Computed values

zincblende Sn0.5Ge0.5, under 6 GPa / PET-MAD-S 1.6 (machine-learned potential) / enthalpy relative to the Pmma structure -41.84 meV/atom